Computed values

## TiRhAs [P-62m, hexagonal]
PET-OMat-S (machine-learned potential) results
formation energy: -0.80 eV per atom

## LiGaSTe [Cc, monoclinic]
PET-OMAD-S+D3(BJ) (machine-learned potential) results
elastic Debye temperature: 231.6 K

## Rb4I3BrF4 [Amm2, orthorhombic], +0.5% uniaxial strain along [001]
DFT-PBEsol results
static dielectric constant: 9.5

## LaCuSeTe [R-3m]
MACE-MPA-0 (machine-learned potential) results
formation energy: -1.13 eV per atom

## distrontium silicate [Fddd, orthorhombic]
MACE-MPA-0 (machine-learned potential) results
volume: 15.7 Å³ per atom

## RhPt5 [C2/m, monoclinic]
DFT-r2SCAN results
density of states within about 0.2 eV of the Fermi level: 1.777 states/eV per atom

## ZnSiO3 [P-1]
HISS results
computed smallest direct gap: 6.228 eV
hole mass (harmonic mean over directions): 2.201 m_e
shear modulus (Hill average): 32.86 GPa
Young's modulus (Hill average): 87.19 GPa
Poisson's ratio (Hill average): 0.327
longitudinal speed of sound in a polycrystal: 5.820 km/s

## TiAgGa [P4/nmm, tetragonal]
DFT-r2SCAN results
density: 7.612 g/cm³
mean distance to the nearest neighbour: 2.788 Å
lattice constant a: 2.880 Å
lattice constant c: 11.86 Å
mean distance from the Ti site to its 9 nearest neighbours: 2.841 Å

## ZrVN2 [Pmma, orthorhombic]
r2SCAN+D3(BJ) results
density of states within about 0.2 eV of the Fermi level: 0.347 states/eV per atom
spin polarisation near the Fermi level: 9.76 %
largest spin moment on one atom: 1.049 μB

## Ru2CoCu [R-3m, rhombohedral]
DFT-HSE06 results
computed band gap: 0.00 eV

## FrYSe2 [R-3m]
DFT-PBEsol results
remark: without LO-TO splitting
highest zone-center phonon frequency: 200 cm⁻¹

## K2YBiS4 [P2/m, monoclinic], +1.5% uniaxial strain along [100]
PET-OMAD-S (machine-learned potential) results
remark: without LO-TO splitting
highest zone-center phonon frequency: 259 cm⁻¹